DFT results

According to PW91, Cr2MoWN4 (space group Fmm2) (remark: doubtful: it includes the strain energy of another functional's geometry) has an energy of mixing ΔE_mix (reference states: CrWN2 and CrMoN2, both in space group Pmm2) of -2.660 meV atom⁻¹.